First-principles data

| Crystal | Symmetry | Case | Method | Remark | Overall reaction energy per atom removed [eV] |
|---|---|---|---|---|---|
| InF₃(011̄2) | - | reaction In* + 3 F* + 2 CH4(g) → In vacancy + InF(CH3)2(g) + 2 HF(g) at a top In atom (originally bonded to 6 F), 1.17 nm^2 surface supercell | r2SCAN+rVV10 | this method missed its lab check on which materials etch | 6.44 |
| surface-fluorinated α-Al₂O₃(0001), 10.2 F nm⁻² | - | reaction Al* + 3 F* + 3 Sn(acac)2(g) → Al vacancy + Al(acac)3(g) + 3 SnF(acac)(g) at a top Al atom (originally bonded to 3 F and 3 O), reconstructed surface, 1.37 nm² cell | ωB97M-V//r2SCAN+rVV10 | r2SCAN+rVV10 missed its lab check on which materials etch; the starting site has a lower form; the surface has many rebuilt forms, and lower ones may exist | 2.80 |
| amorphous HfF4 | - | reaction Hf* + 4 F* + 4 SiCl4(g) → Hf vacancy + HfCl4(g) + 4 SiFCl3(g) at a top Hf atom (originally bonded to 6 F), 1.39 nm² cell | rev-vdW-DF2//r2SCAN+rVV10 | r2SCAN+rVV10 missed its lab check on which materials etch; one site of one small amorphous model | 1.15 |
| ZnF₂(110) | - | reaction Zn* + 2 F* + CO(g) → Zn vacancy + ZnF2(CO)(g) at a top Zn atom (originally bonded to 5 F), 1.65 nm^2 surface supercell | rev-vdW-DF2//r2SCAN+rVV10 | not checked against measurements | 2.91 |
| HfF₄(100) | - | reaction Hf* + 4 F* + 3 HCOOH(g) → Hf vacancy + HfF(HCOO)3(g) + 3 HF(g) at a top Hf atom (originally bonded to 6 F), 1.52 nm^2 surface supercell | RPBE//r2SCAN+rVV10 | r2SCAN+rVV10 missed its lab check on which materials etch | 1.99 |
| bulk crystalline ZrF₄ | C2/c | etch reaction ZrF4(s) + 2 Hdmae(g) → ZrF2(dmae)2(g) + 2 HF(g) (dmae = 2-dimethylaminoethoxide) | r2SCAN+rVV10 | - | 2.30 |
| YF₃(010) | - | reaction Y* + 3 F* + 3 H2(g) → Y vacancy + YH3(g) + 3 HF(g) at a top Y atom (originally bonded to 8 F), 1.66 nm^2 surface supercell | RPBE//r2SCAN+rVV10 | r2SCAN+rVV10 missed its lab check on which materials etch | 10.62 |
| non-crystalline AlF₃ | - | reaction Al* + 3 F* + PMe3(g) → Al vacancy + AlF3(PMe3)(g) at a top Al atom (originally bonded to 5 F), 1.39 nm^2 surface supercell | RPBE//r2SCAN+rVV10 | not checked against measurements; one site of one small amorphous model | 1.12 |
| BaF₂(111) | - | reaction Ba* + 2 F* + 2 PEt3(g) → Ba vacancy + BaF2(PEt3)2(g) at a top Ba atom (originally bonded to 7 F), 1.48 nm^2 surface supercell | HSE06-D3(BJ)//r2SCAN+rVV10 | not checked against measurements | 4.49 |
| fluorinated m-ZrO₂(1̄11), F areal density 18.0 × 10¹⁴ cm⁻² | - | reaction Zr* + 4 F* + 2 Hacac(g) → Zr vacancy + ZrF2(acac)2(g) + 2 HF(g) at a top Zr atom (originally bonded to already come out onto the surface, 6.4 Å from its site, and has 6 F), reconstructed surface, 1.33 nm² cell | rev-vdW-DF2//r2SCAN+rVV10 | r2SCAN+rVV10 missed its lab check on which materials etch; the surface has many rebuilt forms, and lower ones may exist; the surface is metastable, as it has a lower form | 1.77 |
| chlorinated m-HfO₂(1̄11) with 9.2 Cl/nm² | - | reaction Hf* + 4 Cl* + CO(g) → Hf vacancy + HfCl4(CO)(g) at a top Hf atom (originally bonded to 4 O and 3 Cl), 1.31 nm^2 surface supercell | r2SCAN+rVV10 | not checked against measurements; includes the strain of a crowded layer; may include a rearrangement of the surface | 1.18 |
| NiCl₂(101̄4) | - | reaction Ni* + 2 Cl* + 2 iPrOH(g) → Ni vacancy + Ni(OiPr)2(g) + 2 HCl(g) at a top Ni atom (originally bonded to 5 Cl), 1.44 nm^2 surface supercell | RPBE//r2SCAN+rVV10 | r2SCAN+rVV10 missed its lab check on which materials etch | 2.66 |
| non-crystalline AlOF | - | reaction Al* + 3 F* + 2 Hacac(g) → Al vacancy + AlF(acac)2(g) + 2 HF(g) at a top Al atom (originally bonded to 4 F and 2 O), reconstructed surface, 1.39 nm² cell | ωB97M-V//r2SCAN+rVV10 | r2SCAN+rVV10 missed its lab check on which materials etch; one site of one small amorphous model | 4.22 |
| bulk ZnO | P63mc | etch reaction ZnO(s) + 2 HCl(g) + 2 CH3CN(g) → ZnCl2(CH3CN)2(g) + H2O(g) | r2SCAN+rVV10 | - | -1.12 |
| fluorinated β-Ga2O3(010), with 11.6 F per nm² | - | reaction Ga* + 3 F* + 2 Hdmae(g) → Ga vacancy + GaF(dmae)2(g) + 2 HF(g) (dmae = 2-dimethylaminoethoxide) at a top Ga atom (originally bonded to 3 F and 2 O), 1.37 nm² cell | ωB97M-V//r2SCAN+rVV10 | r2SCAN+rVV10 missed its lab check on which materials etch; the surface is metastable, as it has a lower form | 3.49 |
| bulk crystalline CoCl₂ | R-3m | etch reaction CoCl2(s) + HNMe2(g) → CoCl(NMe2)(g) + HCl(g) | RPBE//r2SCAN+rVV10 | only r2SCAN+rVV10 has a lab check's verdict | 1.58 |
| LaF₃(0001) | - | reaction La* + 3 F* + 2 H2(g) → La vacancy + LaH2F(g) + 2 HF(g) at a top La atom (originally bonded to 9 F), 1.33 nm^2 surface supercell | rev-vdW-DF2//r2SCAN+rVV10 | r2SCAN+rVV10 missed its lab check on which materials etch | 10.37 |